Simulation summary

At the DFT-PBEsol level, the lead hafnium selenide PbHfSe$_3$ [Pm$\bar{3}$m, no. 221] shows a Hill shear modulus of 24.92 GPa, a polycrystalline Young's modulus (Hill) of 67.00 GPa, an elastic stiffness coefficient c$_{11}$ of 128.0 GPa, an elastic stiffness coefficient c$_{12}$ of 43.63 GPa, an elastic stiffness coefficient c$_{44}$ of 17.26 GPa and a Poisson's ratio (Hill) of 0.344.